Simulation summary

At the rSCAN level, a nanosheet of ZrS2 (bilayer, 180° twist, S on top of Zr) shows a calculated Eg (direct) of 1.945 eV.

At the HSE06 level, a nanosheet of WS2 shows a calculated Eg (direct) of 2.406 eV.

At the HSE06 level, a nanosheet of ordered In0.5Ga0.5Se (two monolayers stacked with a 180° twist, selenium over hollow sites) shows a calculated Eg (direct) of 1.801 eV.

According to HSE06, a sheet of Cd2AsBr has a calculated Eg (direct) of 0.632 eV.

According to HSE06, a sheet of MoS2 (two layers, parallel, S over a hollow) has a calculated Eg (direct) of 2.317 eV.

According to PBEsol+D3(BJ), a sheet of SnZnTe2 has a calculated Eg (direct) of 1.198 eV.

At the LDA level, a nanosheet of BiSbSe2Te (bilayer, 0° twist, Se atop Bi) shows a calculated Eg (direct) of 0.642 eV.

According to PBE+D3(BJ), a nanosheet of InSe (two stacked monolayers, same orientation, selenium over hollow sites) has a calculated Eg (direct) of 1.115 eV.